Calculations on trigonal Sb4Te5 in P-3m1 with vdW-DF-cx yield a ΔH_f of 0.0 eV per atom.
Calculations on orthorhombic ZnTi6N4 in Cmcm with DFT-r2SCAN yield a ΔH_f of -1.5 eV per atom.
Calculations on the (100) surface of NaPbPt6O8 in Pm-3 with DFT-PBEsol yield an E_surf of 1.1 J/m2.
Calculations on hexagonal Cs2KSb in P63/mmc (temperature: 300) with Boltzmann equation in r²SCAN+rVV10 yield an isotropic average of the lattice thermal conductivity tensor at 300 K (Boltzmann transport, r2SCAN meta-GGA) of 0.57 W/mK, a minimum over directions of the lattice thermal conductivity κ_l at 300 K from r2SCAN Boltzmann transport of 0.53 W/mK, a ratio of largest to smallest principal lattice thermal conductivity at 300 K from the phonon Boltzmann equation at the r²SCAN level of 1.24, a mean relative phonon linewidth at 300 K (BTE, r2SCAN) of 4.96 % and an off-diagonal share of the lattice thermal conductivity at 300 K from r2SCAN Boltzmann transport of 14.11 %.
Calculations on hexagonal NiTe with DFT-r2SCAN yield a ρ_calc of 8.36 g/cm^3, a formation energy with respect to competing phases of 46 meV atom⁻¹, an energy of cohesion of 3.61 eV per atom and a density of states at the Fermi level of 0.62 per eV per atom. As measured, it has a density of 8.37 g/cm³ (NiAs type, X-ray density, X-ray powder diffraction) and a cohesive energy of 660 kJ/mol (heats of formation).
Calculations on LiAgGe in P63/mmc with DFT-PBEsol yield a ΔH_f of -0.2 eV per atom.
With r²SCAN, with independent particles, we obtain for triclinic Co2Ni13 in P-1 a k_film(365 nm) of 3.19 and a refractive index n of the film at 365 nm of 1.39.
Calculations on tetragonal CsVW2N6(100) surface in I41/a with DFT-r2SCAN yield a valence band maximum below the vacuum level of 5.7 eV.
Calculations on tetragonal PrOs4B4(110) surface in P42/n with DFT-r2SCAN yield a work function Φ of 3.1 eV.
Calculations on tetragonal NaGaGeSe4 in I-4 with r²SCAN+rVV10 yield an elastic shear modulus of 12 GPa and a Young's modulus of 31 GPa.
With an independent-particle absorption spectrum (r²SCAN, shifted to G0W0's gap), we obtain for Pt2GaSbS2 in P21 (gap: G0W0, wavelength: 248, thickness: 500) a calculated optical absorption edge minus bandgap of 0.56 eV, a n(248 nm) of 2.42 and a refractive-index anisotropy at 248 nm of 0.355.
With DFT-r2SCAN, we obtain for the (010) surface of Cs2RbGaOS2 in P21/c an E_surf of 0.2 J/m2.